First-principles data

With r2SCAN, we obtain for Y5Ru4Zn (P4/mmm) a closest Y–Ru contact distance of 2.89 Å and a closest Y–Zn contact distance of 3.10 Å.

Calculations on BaIr2Al3 (Cmcm, no. 63) with r2SCAN yield a closest Ir–Al contact distance of 2.50 Å and a closest Ba–Al contact distance of 3.32 Å.

Calculations on Pt5Cu (C2/m, no. 12) with r2SCAN yield a closest Pt–Cu contact distance of 2.70 Å and a dNN(Pt–Pt) of 2.71 Å.

Calculations on BaNiIrSi2 (I-4m2, no. 119) with r2SCAN yield a closest Ir–Si contact distance of 2.33 Å, a closest Ni–Si contact distance of 2.33 Å and a closest Ba–Si contact distance of 3.44 Å.

Calculations on Ti3Ir2Pt (Cmmm, no. 65) with r2SCAN yield a closest Ti–Ir contact distance of 2.71 Å and a closest Ti–Pt contact distance of 2.73 Å.

With r2SCAN, we obtain for Y3RhIr2Zn3 (P-62m, no. 189) a closest Rh–Zn contact distance of 2.61 Å, a closest Ir–Zn contact distance of 2.72 Å and a closest Y–Rh contact distance of 2.88 Å.

With r2SCAN, we obtain for LaAg5Al7 (Imm2, no. 44) a closest Ag–Al contact distance of 2.64 Å, a dNN(Al–Al) of 2.65 Å, a dNN(Ag–Ag) of 2.73 Å and a closest La–Al contact distance of 3.24 Å.

Calculations on Fr2YInCl6 (Fm-3m, no. 225) with r²SCAN+rVV10 yield a closest Y–Cl contact distance of 2.62 Å, a closest In–Cl contact distance of 2.99 Å and a closest Fr–Cl contact distance of 3.97 Å.

With r2SCAN, we obtain for ZrCoIrZn (F-43m) a closest Co–Zn contact distance of 2.69 Å, a closest Zr–Co contact distance of 2.69 Å and a closest Zr–Ir contact distance of 2.69 Å.

With r2SCAN, we obtain for CoNi (P-3m1, no. 164) a dNN(Co–Co) of 2.43 Å and a dNN(Ni–Ni) of 2.47 Å.

Calculations on Sr5Au3 (I4/mcm, no. 140) with r2SCAN yield a dNN(Au–Au) of 2.90 Å and a closest Sr–Au contact distance of 3.26 Å.

With r2SCAN, we obtain for Pt3Zn (I4/mmm) a closest Pt–Zn contact distance of 2.73 Å and a dNN(Pt–Pt) of 2.74 Å.

With r2SCAN, we obtain for Li2AgF4 (C2/c, no. 15) a closest Li–F contact distance of 1.97 Å and a closest Ag–F contact distance of 2.09 Å.

With r2SCAN, we obtain for Na2PuHfS4 (P2/m, no. 10) a closest Hf–S contact distance of 2.57 Å, a closest Pu–S contact distance of 2.78 Å and a closest Na–S contact distance of 2.80 Å.

With r2SCAN, we obtain for YZr3Fe8 (R3m, no. 160) a dNN(Fe–Fe) of 2.51 Å, a closest Zr–Fe contact distance of 2.93 Å and a closest Y–Fe contact distance of 2.97 Å.

Calculations on RbK2Au3P2 (R-3m, no. 166) with r²SCAN+rVV10 yield a closest Au–P contact distance of 2.40 Å, a closest K–P contact distance of 3.22 Å and a closest Rb–Au contact distance of 3.73 Å.

With r²SCAN+U+rVV10, we obtain for Ni3O(OH)4 (P-3m1, no. 164) a closest O–H contact distance of 0.96 Å and a closest Ni–O contact distance of 2.05 Å.

Calculations on Ca2PdCu4As3 (P-4m2, no. 115) with r2SCAN yield a closest Cu–As contact distance of 2.33 Å, a closest Pd–Cu contact distance of 2.49 Å and a closest Ca–As contact distance of 3.12 Å.

Calculations on Sr5Mo2P7 (P-1) with r²SCAN+rVV10 yield a closest Mo–P contact distance of 2.26 Å and a closest Sr–P contact distance of 2.97 Å.

With r2SCAN, we obtain for SrEuCu2S2F2 (P4mm, no. 99) a closest Cu–S contact distance of 2.40 Å, a closest Sr–F contact distance of 2.45 Å and a closest Eu–F contact distance of 2.47 Å.

With r2SCAN, we obtain for Nb6PtSb (Pm-3, no. 200) a dNN(Nb–Nb) of 2.57 Å, a closest Nb–Pt contact distance of 2.91 Å and a closest Nb–Sb contact distance of 2.93 Å.

Calculations on Ta4FeB (P4/mcc, no. 124) with r2SCAN yield a dNN(B–B) of 2.46 Å, a dNN(Fe–Fe) of 2.46 Å and a closest Ta–B contact distance of 2.48 Å.

Calculations on C17H13F4NOS (P-1, no. 2) with r²SCAN+rVV10 yield a closest C–H contact distance of 1.08 Å, a closest C–O contact distance of 1.23 Å, a closest C–F contact distance of 1.34 Å, a closest C–N contact distance of 1.37 Å, a dNN(C–C) of 1.38 Å and a closest C–S contact distance of 1.77 Å.

With r2SCAN, we obtain for stage-1 rubidium graphite a dNN(C–C) of 1.43 Å and a closest Rb–C contact distance of 3.17 Å.

With r2SCAN, we obtain for NiRu2Pt2 (I4/mmm, no. 139) a dNN(Ru–Ru) of 2.58 Å and a closest Ni–Pt contact distance of 2.62 Å.

Calculations on AcBiO4 (P21/c, no. 14) with r2SCAN yield a closest Bi–O contact distance of 2.06 Å and a closest Ac–O contact distance of 2.49 Å.

With r2SCAN, we obtain for Y3AsS6 (Cmc21) a closest As–S contact distance of 2.27 Å and a closest Y–S contact distance of 2.70 Å.

Calculations on LaRh4B4 (P42/n) with r2SCAN yield a dNN(B–B) of 1.86 Å, a closest Rh–B contact distance of 2.11 Å and a closest La–B contact distance of 2.96 Å.

With r²SCAN+rVV10, we obtain for Sr3SnS4 (Pmmm) a closest Sn–S contact distance of 2.97 Å and a closest Sr–S contact distance of 2.97 Å.

Calculations on BaLaCuS3 (Cmcm) with r²SCAN+rVV10 yield a closest Cu–S contact distance of 2.33 Å, a closest La–S contact distance of 2.83 Å and a closest Ba–S contact distance of 3.15 Å.

With r2SCAN, we obtain for copper silver selenide (C2/m, no. 12) a closest Cu–Se contact distance of 2.31 Å and a closest Ag–Se contact distance of 2.72 Å.

With r2SCAN, we obtain for B2 YIr (Pm-3m) a closest Y–Ir contact distance of 2.96 Å.